Within PET-OMat-S (machine-learned potential), TiIrZnAl (No. 216) is found to have a softest optical mode frequency at q = 0 (negative if unstable) of 112.7 cm⁻¹, an average κL at 300 K of 5.680 W/m·K and a mean phonon thermal conductivity κph at 300 K, excluding phonon-isotope scattering of 5.770 W/m·K.
Within PBEsol, Rh2ZnIn (P4/mmm) (+1% biaxial strain in the (110) plane) is found to have a softest optical mode frequency at q = 0 (negative if unstable) of 123.6 cm⁻¹.